DFT results

GGA-PBE run on PbNaKPN (Pmm2) finished: energy of mixing ΔE_mix (reference states: KNaPbN2 and KNaPbP2, both in space group P-4m2) = 42.85 meV atom⁻¹